DFT results

According to r²SCAN, ZnMn₆Ge₆ [P6/mmm, No. 191] has an enthalpy of formation of -0.04 eV per atom.
At the r²SCAN+rVV10 level, InCuBi₂Se₅ [Cmc2₁, No. 36] shows an enthalpy of formation of -0.41 eV per atom.
According to r²SCAN, ReB2-type RuB₂ [P6₃/mmc, No. 194] has a mean atoms-in-molecules (AIM) basin volume for Ru of 12.8 Å³ and a mean atoms-in-molecules (AIM) basin volume for B of 6.9 Å³.
According to r²SCAN, Zr₃Hf₂YN₆ [C2/m, No. 12] has a V_zz(Y) of -2.12 ×10²¹ V/m², an asymmetry parameter of the electric field gradient at Y of 0.01, a V_zz(Hf) of 2.07 ×10²¹ V/m², an asymmetry parameter of the electric field gradient at Hf of 0.97, a size of the Hf NMR quadrupolar coupling C_Q of 169 MHz and a highest nuclear quadrupole resonance frequency of hafnium of 32.4 MHz.
According to r²SCAN, TiRhIrIn [I-4m2] has a σ_abs/V for a small spherical nanoparticle in water at λ = 400–700 nm of 8.5 μm²/μm³ and a σ_abs/V for a small spherical nanoparticle in water at λ = 700–1350 nm of 4.6 μm²/μm³.
At the r²SCAN level, Zn₂MgY₂ [P4/mbm, No. 127] shows a stiffness coefficient c11 of 94.5 GPa, a stiffness coefficient c12 of 38.7 GPa, a stiffness coefficient c13 of 51.8 GPa, a stiffness coefficient c33 of 75.2 GPa, a stiffness coefficient c44 of 50.9 GPa and a stiffness coefficient c66 of 35.6 GPa.
According to r²SCAN+U, NpInRbCl₆ [P4₂nm, No. 102] has a μ_0M_s of 0.10 T.
According to r²SCAN, Sn₃Pd₁₂Hf [P4/mmm, No. 123] has a bulk modulus of 172 GPa.